Simulation summary

IrRu3Si5W (space group P4mm); PBEsol; volume: 12.8 Å³ per atom
AuCuSn (space group I4/mmm), uniaxial strain ∥ [100]: +1.2%; PBEsol; density of states within about 0.2 eV of the Fermi level: 0.294 states/eV per atom; energy relative to the unstrained cell: 0.668 meV/atom; uniaxial stress, positive in tension: 0.966 GPa
CrO12W3 (space group Cm), at 10 gigapascals; rev-vdW-DF2; volume: 12.9 Å³ per atom
15R-silicon carbide, shear strain of +0.75% between the [11-20] and [1-100] directions; BLYP; hole mass (harmonic mean over directions): 0.778 m_e; vs lab value: unstrained SiC (alpha, wurtzite, P63mc): hole mass = 1 m_e (300 K)
Au5Ir4Ni (space group P4/mmm); PBEsol; formation energy: 0.43 eV per atom
Al4Co3Cu (space group P4/mmm), uniaxial strain ∥ [100]: -1.2%; MACE-MPA-0 (machine-learned potential); energy relative to the unstrained cell: 0.950 meV/atom; uniaxial stress, positive in tension: -2.148 GPa
AuCu3DyPd (space group R3m); HSE06 (remark: doubtful); density of states within about 0.2 eV of the Fermi level: 0.389 states/eV per atom
CsNa2SbSe4 (space group I-42m); PBEsol; shear modulus (Hill average): 7.37 GPa; Young's modulus (Hill average): 19.50 GPa; elastic constant C11: 37.97 GPa; elastic constant C12: 18.48 GPa; elastic constant C13: 10.83 GPa